At the DD-PBE0 on HSE06 geometries level, an Al-site vacancy in wurtzite AlN (P63mc, hexagonal) (charge -1, spin 1, about Cs symmetry, nucleus: Al with 4 N at 1.87 to 1.89 Å, 1.87 Å from the atom with the most spin, mean of 2 alike) shows a ²⁷Al quadrupolar coupling constant of -3.73 MHz and a N↑ − N↓ in the atom's Voronoi cell of 0.000 electrons. At the DD-PBE0 on HSE06 geometries level, an Al-site vacancy in θ-Al2O3 (C2/m, monoclinic) (charge +2, spin 3/2, on the Al site with 4 O at a mean 1.77 Å, about C1 symmetry, nucleus: Al with 6 O at 1.78 to 2.10 Å, part of the defect, 3.49 Å from the atom with the most spin) (remark: a lower, rearranged state exists; the state is in doubt; the ground state is unsure) shows a ²⁷Al quadrupolar coupling constant of -10.4 MHz and a N↑ − N↓ in the atom's Voronoi cell of -0.013 electrons.